DFT results

HSE03 run on scandium dioxide in P-1, uniaxial strain ε = +3% along [001] finished: electronic DOS in a window of about ±0.2 eV centered on the Fermi energy = 0.185 states/eV per atom, strain energy = 2.766 meV/atom, tension-positive uniaxial stress = 2.447 GPa
DFT (PBEsol) run on ordered Si0.5Ge0.125Sn0.375 in P2, uniaxial strain ε = -1.2% along [001] finished: electronic DOS in a window of about ±0.2 eV centered on the Fermi energy = 0.042 states/eV per atom, strain energy = 0.838 meV/atom, tension-positive uniaxial stress = -0.866 GPa
r2SCAN-L run on BaAg2Sn2 in I4/mmm finished: electronic DOS in a window of about ±0.2 eV centered on the Fermi energy = 0.376 states/eV per atom
DFT (PBEsol) run on MoFe2AlN in P4/mmm finished: electronic DOS in a window of about ±0.2 eV centered on the Fermi energy = 0.597 states/eV per atom, spin polarisation in the vicinity of the Fermi level = -39.26 %, shear modulus (VRH average) = 120.3 GPa, E_VRH = 304.9 GPa, elastic stiffness constant C11 = 389.9 GPa, elastic stiffness constant C12 = 123.6 GPa
hybrid DFT (HSE06) run on Zn2Sn in Fm-3m finished: electronic DOS in a window of about ±0.2 eV centered on the Fermi energy = 0.210 states/eV per atom, average band velocity magnitude at E_F = 12.35 10⁵ m/s, shear modulus (VRH average) = 9.15 GPa, E_VRH = 25.95 GPa, elastic stiffness constant C11 = 58.65 GPa, elastic stiffness constant C12 = 49.45 GPa
r2SCAN+SOC run on BiTe in Fm-3m finished: electronic DOS in a window of about ±0.2 eV centered on the Fermi energy = 0.472 states/eV per atom, average band velocity magnitude at E_F = 10.90 10⁵ m/s
r2SCAN+SOC run on Ti4GaSnN2 in P-6m2, fixed Zr4GaSnN2 cell finished: electronic DOS in a window of about ±0.2 eV centered on the Fermi energy = 0.692 states/eV per atom
r2SCAN+SOC run on W2VC2Si in Amm2 finished: electronic DOS in a window of about ±0.2 eV centered on the Fermi energy = 0.497 states/eV per atom
hybrid DFT (HSE06) run on ZnIr2Ga in Fm-3m, on the lattice of ZnCo2Ga finished: electronic DOS in a window of about ±0.2 eV centered on the Fermi energy = 0.145 states/eV per atom
BEEF-vdW run on ScIn3 in Fm-3m finished: electronic DOS in a window of about ±0.2 eV centered on the Fermi energy = 0.835 states/eV per atom, average band velocity magnitude at E_F = 5.686 10⁵ m/s
DFT (r2SCAN) run on WNb2Mo5 in I4/mmm finished: electronic DOS in a window of about ±0.2 eV centered on the Fermi energy = 0.454 states/eV per atom
HISS run on V3C2N in Immm, (001) plane strained biaxially by +0.5% finished: electronic DOS in a window of about ±0.2 eV centered on the Fermi energy = 0.376 states/eV per atom, strain energy = 1.039 meV/atom, half-trace of the in-plane stress tensor (compression negative) = 3.906 GPa
DFT (PBEsol) run on Hf2TiC3 in I4/mmm, fixed Hf2ZrC3 cell finished: electronic DOS in a window of about ±0.2 eV centered on the Fermi energy = 0.147 states/eV per atom, Drude plasma energy ħω_p averaged over directions = 3.156 eV, intraband plasma energy for polarisation parallel to the basal plane = 3.124 eV, c-axis Drude plasma frequency = 3.219 eV, ⟨ρλ⟩ (orientational average) = 29.09 10⁻¹⁶ Ω m², ρ_0λ within the basal plane = 29.66 10⁻¹⁶ Ω m²
DFT (LDA) run on BaReN3 in Cmcm finished: electronic DOS in a window of about ±0.2 eV centered on the Fermi energy = 0.332 states/eV per atom
BLYP run on Pt7Pd in Fm-3m (remark: doubtful) finished: electronic DOS in a window of about ±0.2 eV centered on the Fermi energy = 1.907 states/eV per atom
optB88-vdW run on black phosphorus in Cmce, [100]–[001] shear strain: +3% finished: electronic DOS in a window of about ±0.2 eV centered on the Fermi energy = 0.021 states/eV per atom, strain energy = 3.229 meV/atom, shear stress component = 1.732 GPa